Computed values

Within r²SCAN, an O atom (bonded to 2 In and 2 Zn; to 3 In and 1 Zn without the defect; 3.81 Å from the defect) at an O vacancy holding one H (charge -1; as H on metal; the missing O was bonded to 1 In, 1 Ga and 2 Zn; nearest metals Ga at 1.8 Å, Zn at 2.1 Å, In at 2.4 Å, Zn at 2.7 Å and Ga at 3.2 Å) in amorphous In-Ga-Zn oxide (In:Ga:Zn = 3:2:1) (remark: not checked against measurements; a learned potential made the glass; it may ionize in a larger cell; metals trap two of the electrons, and in HSE06 such forms are almost never as stable as charge +1; without the cell's charged background, about 0.2 eV higher per unit of positive charge; with the core hole its sign may differ) is found to have an initial-state oxygen 1s core-electron binding energy minus its mean value in the film without defects of -0.28 eV and an O 1s binding energy shift in the initial-state approximation, relative to the same atom without the defect of -0.15 eV.
An O atom (bonded to 1 In and 2 Zn; 3.81 Å from the defect) at interstitial H (charge -1; as H on metal; nearest metals Zn at 1.7 Å, In at 2.0 Å, Zn at 2.8 Å, In at 3.3 Å and Zn at 3.4 Å) in amorphous mixed oxide of indium, gallium and zinc in the atomic proportions 1:1:4 was studied in r²SCAN (remark: not checked against measurements; a learned potential made the glass; usually not the lowest form at this charge; without the cell's charged background, about 0.2 eV higher per unit of positive charge; with the core hole its sign may differ), where its initial-state oxygen 1s core-electron binding energy minus its mean value in the film without defects equals -0.14 eV and its O 1s binding energy shift in the initial-state approximation, relative to the same atom without the defect equals -0.01 eV.
An O atom (bonded to 1 In and 2 Ga; 2.80 Å from the defect) at an O vacancy holding two H (charge 0; as two H on metals; the missing O was bonded to 3 Ga; nearest metals Ga at 1.9 Å, Ga at 2.3 Å, Ga at 2.4 Å, Ga at 2.9 Å and Ga at 3.0 Å) in amorphous In-Ga-O with In:Ga = 1:2 was studied in r²SCAN (remark: not checked against measurements; a learned potential made the glass; with the core hole its sign may differ), where its initial-state oxygen 1s core-electron binding energy minus its mean value in the film without defects equals -0.08 eV and its O 1s binding energy shift in the initial-state approximation, relative to the same atom without the defect equals 0.08 eV.
Within r²SCAN, an O atom (bonded to 3 In and 1 Ga; 3.32 Å from the defect) at an O vacancy holding two H (charge +2; as one H on metal and a hydroxyl; the missing O was bonded to 2 In and 2 Ga; nearest metals Ga at 2.0 Å, In at 2.3 Å, Ga at 2.3 Å, In at 3.0 Å and In at 3.3 Å) in amorphous In-Ga-O with In:Ga = 1:1 (remark: not checked against measurements; a learned potential made the glass; without the cell's charged background, about 0.2 eV higher per unit of positive charge; with the core hole its sign may differ) is found to have an initial-state oxygen 1s core-electron binding energy minus its mean value in the film without defects of 0.36 eV and an O 1s binding energy shift in the initial-state approximation, relative to the same atom without the defect of 0.17 eV.